DFT results

With RPBE on r2SCAN geometries, we obtain for Zn on Ti's site in Ti5Si3 (P63/mcm) (the lowest of the inequivalent sites, rich limits set by the pure elements or spontaneous vacancies, ignoring other compounds) (remark: not checked against measurements) a solution energy of Zn under Ti-rich conditions, relative to bulk Zn of 1.74 eV and a solution energy of Zn under Si-rich conditions, relative to bulk Zn of 0.54 eV.
With DD-PBE0 on r2SCAN geometries, we obtain for an added Na atom in a-SiCN:H (H content 39 at.%) (q = +1, E_F = E_g/2 above the VBM, average of the lowest-energy sites of all cells) (remark: not checked against measurements; the glass is a bond-switching model; the glass settled further in some cells) a solution energy referenced to the isolated Na atom of -1.48 eV.
Calculations on interstitial Al in amorphous Y2Si2O7 (q = +3, E_F = E_g/2 above the VBM, average of the lowest-energy sites of all cells) with DFT-r2SCAN (remark: not checked against measurements; a learned potential made the glass) yield a dissolution energy relative to bulk Al of -3.32 eV and a solution energy referenced to the isolated Al atom of -6.91 eV.
With PBEsol on r2SCAN geometries, we obtain for the Co_Al defect in titanium aluminum nitride (TiAlN2) (I4_1/amd) (atomically ordered alloy) (remark: not checked against measurements) an E_sol(Co), μ_Co = E_bulk(Co), μ_Al = E_bulk(Al) of 2.56 eV.
With PBEsol on r2SCAN geometries, we obtain for the Pt_N defect in zirconium nitride (ZrN) (Fm-3m) (remark: not checked against measurements) a dissolution energy of Pt with bulk Pt and N2 as reference states of 5.91 eV.
Calculations on one Kr atom in organosilica glass (SiCOH) with Si:CH3 = 3:1 (model composition Si30C10O55H30) (deepest energy well in a single cell, centered 3.22 Å from the closest atom of the undisturbed matrix, with a closest contact of 3.28 Å between Kr and H) with r2SCAN+rVV10 (remark: not checked against measurements; the glass is a bond-switching model) yield a solution energy E_sol (gas-phase reference, negative = bound) of -0.31 eV and a zero-point energy correction to the solution energy of 0.00 eV.
Calculations on interstitial Ru in amorphous Zr2Al2O7 (q = +1, E_F = E_g/2 above the VBM, average of the lowest-energy sites of all cells) with r2SCAN+rVV10 on r2SCAN geometries (remark: not checked against measurements; a learned potential made the glass; the glass settled further in some cells) yield a dissolution energy relative to bulk Ru of 2.89 eV and a solution energy referenced to the isolated Ru atom of -3.78 eV.
With DFT-r2SCAN, we obtain for the Ag_Ta defect in tantalum silicide (TaSi2) (P6_222) (chemical potentials bounded by the elemental phases or spontaneous vacancy formation, competing compounds not considered) (remark: not checked against measurements) a solution energy of Ag under Ta-rich conditions, relative to bulk Ag of 4.17 eV and a solution energy of Ag under Si-rich conditions, relative to bulk Ag of 2.79 eV.